* B4 N3 P1 in P3m1: PBE+D3(BJ) density of states within about 0.4 eV of the Fermi level 0.061 states/eV per atom
* C1 Hf3 N2 in Fmmm: r2SCAN+rVV10 density of states within about 0.4 eV of the Fermi level 0.210 states/eV per atom